1. RhAl4 [C2/c, no. 15]: r²SCAN worst-axis resistivity scaling figure of merit ρ0 × λ 35.9 ×10⁻¹⁶ Ω m²
2. Ti3Fe2In [P4/mmm, no. 123]: r²SCAN worst-axis resistivity scaling figure of merit ρ0 × λ 21.5 ×10⁻¹⁶ Ω m², current spin polarisation P 73 %
3. ZrAuSn2 [P4/nmm]: r²SCAN worst-axis resistivity scaling figure of merit ρ0 × λ 21.4 ×10⁻¹⁶ Ω m²
4. V5Fe3 [P4/mmm, no. 123]: r²SCAN worst-axis resistivity scaling figure of merit ρ0 × λ 30.2 ×10⁻¹⁶ Ω m², current spin polarisation P 22 %
5. Ba2CaGa2 [R-3m, no. 166]: r²SCAN worst-axis resistivity scaling figure of merit ρ0 × λ 50.5 ×10⁻¹⁶ Ω m²
6. Ni4Cu5 [I4/mmm, no. 139]: r²SCAN worst-axis resistivity scaling figure of merit ρ0 × λ 8.13 ×10⁻¹⁶ Ω m², current spin polarisation P 54 %
7. BaMg2In3 [P63/mmc, no. 194]: r²SCAN worst-axis resistivity scaling figure of merit ρ0 × λ 23.7 ×10⁻¹⁶ Ω m²
8. Ta4Nb3Au2 [C2/m, no. 12]: r²SCAN worst-axis resistivity scaling figure of merit ρ0 × λ 18.0 ×10⁻¹⁶ Ω m²
9. Ba2PtAuAl4 [Amm2, no. 38]: r²SCAN worst-axis resistivity scaling figure of merit ρ0 × λ 31.3 ×10⁻¹⁶ Ω m²
10. U2RhSi3 [P6/mmm, no. 191]: r²SCAN worst-axis resistivity scaling figure of merit ρ0 × λ 33.5 ×10⁻¹⁶ Ω m²
11. Ni6Si5 [P21/m, no. 11]: r²SCAN worst-axis resistivity scaling figure of merit ρ0 × λ 129 ×10⁻¹⁶ Ω m²
12. Lu2MgGe2 [P4/mbm]: r²SCAN worst-axis resistivity scaling figure of merit ρ0 × λ 42.3 ×10⁻¹⁶ Ω m²
13. Mg4Pd2In [P63/mmc, no. 194]: r²SCAN worst-axis resistivity scaling figure of merit ρ0 × λ 17.1 ×10⁻¹⁶ Ω m²
14. YTaN2 [Pnma, no. 62]: r²SCAN worst-axis resistivity scaling figure of merit ρ0 × λ 100 ×10⁻¹⁶ Ω m²
15. Y2CrRuO7 [Imma, no. 74]: r2SCAN+U worst-axis resistivity scaling figure of merit ρ0 × λ 93.2 ×10⁻¹⁶ Ω m², current spin polarisation P 100 %
16. Sc4In5Ga2 [P2/m]: r²SCAN worst-axis resistivity scaling figure of merit ρ0 × λ 42.7 ×10⁻¹⁶ Ω m²
17. RuZn8 [I4/mmm, no. 139]: r²SCAN worst-axis resistivity scaling figure of merit ρ0 × λ 12.9 ×10⁻¹⁶ Ω m²
18. Rh4SbAs3 [Pm]: r²SCAN worst-axis resistivity scaling figure of merit ρ0 × λ 30.2 ×10⁻¹⁶ Ω m²
19. Pd3CuZn12 [P4/mmm, no. 123]: r²SCAN worst-axis resistivity scaling figure of merit ρ0 × λ 10.0 ×10⁻¹⁶ Ω m²
20. CuInSn [C2/m, no. 12]: r²SCAN worst-axis resistivity scaling figure of merit ρ0 × λ 13.9 ×10⁻¹⁶ Ω m²
21. La4GeSiN [Cmcm, no. 63]: r²SCAN worst-axis resistivity scaling figure of merit ρ0 × λ 49.6 ×10⁻¹⁶ Ω m², current spin polarisation P 6 %
22. TbZnSn2 [P4/nmm, no. 129]: r²SCAN worst-axis resistivity scaling figure of merit ρ0 × λ 24.5 ×10⁻¹⁶ Ω m²
23. La4AsSeS2 [P2/m, no. 10]: r2SCAN+rVV10 worst-axis resistivity scaling figure of merit ρ0 × λ 22.6 ×10⁻¹⁶ Ω m²
24. CoAuSn4 [P4/mmm, no. 123]: r²SCAN worst-axis resistivity scaling figure of merit ρ0 × λ 16.5 ×10⁻¹⁶ Ω m², current spin polarisation P 46 %